First-principles data

[DD-r2SCANH] Ba2CrO3F in P4/nmm, #129: calculated widest gap near the Fermi level = 3.795 eV, calculated gap between filled and empty levels = 3.795 eV, largest spin moment on one atom = 2.831 μB
[r²SCAN] La8Rh3Co in R-3m, #166, neutral antisite Co on the Rh sublattice (Co_Rh), supercell of 24 atoms: density of states within about 0.4 eV of the Fermi level = 0.938 states/eV per atom